Simulation summary

bismuth sulfobromide, free-standing 2D crystal; rev-vdW-DF2; ionisation energy 7.01 eV
boron arsenide, free-standing 2D crystal; revPBE+D3(BJ); ionisation energy 4.88 eV
PtPdSe2S2, free-standing 2D crystal, +1.5% uniaxial strain along the shortest lattice vector, other dimensions fixed; PW91 (remark: doubtful); ionisation energy 5.79 eV
Sb2Se2Te, free-standing 2D crystal, isotropic in-plane strain of -1.5%; PBE; ionisation energy 5.45 eV
gallium(II) sulfide, free-standing 2D crystal; PBEsol+D3; ionisation energy 6.29 eV
GdYBr6, free-standing 2D crystal, isotropic in-plane strain of +1%; PBE; ionisation energy 7.57 eV
BiSbTe3, free-standing 2D crystal; PBEsol; ionisation energy 5.16 eV
ZrSnO4, sheet; HSE06; ionisation energy 9.11 eV
PbCl2, sheet; PBE; ionisation energy 7.36 eV
tin monoxide, free-standing 2D crystal; WC; ionisation energy 5.40 eV
lead iodide, free-standing 2D crystal; PBEsol; ionisation energy 6.31 eV
Ba3SnO4, free-standing 2D crystal, uniaxial strain of -1% parallel to the shortest primitive vector; PW91 (remark: doubtful); ionisation energy 3.34 eV
Mg2Cd2I5Cl3, free-standing 2D crystal, isotropic in-plane strain of +1%; LDA; ionisation energy 6.23 eV
SnPtS3Se, free-standing 2D crystal, uniaxial strain of +1.5% parallel to the shortest primitive vector; PBE (remark: doubtful); ionisation energy 6.26 eV
Ti2Se3S, sheet, +1.5% biaxial strain in its plane; HSE06; ionisation energy 6.87 eV
ordered W0.5Mo0.5S2, free-standing 2D crystal, isotropic in-plane strain of +2%; HSE06; ionisation energy 6.23 eV